{"compound": "LuPtBi", "space_group": "P4/nmm", "method": "r²SCAN", "remark": "doubtful", "density of electronic states g(E) within roughly 0.4 eV on either side of the Fermi level [states/eV per atom]": 0.333}
{"compound": "Ga5 Mg1", "space_group": "P-6m2, hexagonal", "method": "PBEsol", "remark": "doubtful", "c lattice constant [Å]": 13.35}
{"compound": "Er1 In1 Ni4", "space_group": "F-43m, cubic", "method": "PBEsol", "largest single-site spin moment (m_max) [Bohr magnetons]": 2.597}
{"compound": "HfTa3C4", "space_group": "C2/m", "method": "r²SCAN", "density of electronic states g(E) within roughly 0.2 eV on either side of the Fermi level [states/eV per atom]": 0.279}
{"compound": "trigonal Se", "space_group": "P3221", "system": "-1.5% uniaxial strain along [1-100]", "experiment": "unstrained Se (P3121): band gap 1.8 eV (298 K)", "method": "LDA", "calculated bandgap energy [eV]": 0.33}
{"compound": "Hf1 O8 Si2 Sn1", "space_group": "P2, monoclinic", "system": "-1% biaxial strain in the (010) plane", "method": "r²SCAN", "E(ε) − E(0) [meV atom⁻¹]": 2.109, "avg. in-plane stress (+ = tension) [GPa]": -2.794}
{"compound": "In1 S1", "system": "2D sheet", "method": "PBEsol", "calculated min. direct gap [eV]": 2.036}
{"compound": "Na4AgF3Br2", "space_group": "Immm", "system": "+2% uniaxial strain along [010]", "method": "PET-MAD-S 1.6+D3(BJ) (machine-learned potential)", "mean atomic volume [A^3/atom]": 18.1}
{"compound": "Ca2 I3 P1 Sn1", "space_group": "P4/mmm, tetragonal", "method": "r²SCAN", "mean atomic volume [A^3/atom]": 34.2}
{"compound": "Al1 Cu3", "space_group": "P63/mmc, hexagonal", "method": "LDA", "remark": "doubtful: it includes the strain energy of another functional's geometry", "energy relative to the Pmmm phase [meV atom⁻¹]": -54.50}
{"compound": "As2 Ga3 Sb1", "space_group": "P3m1, trigonal", "method": "PET-OMAD-S (machine-learned potential)", "incompressibility [GPa]": 56}
{"compound": "Ag1 Al1 Co1 Ti1", "space_group": "P4mm, tetragonal", "method": "LDA", "magnetic moment [μ_B/atom]": 0.00}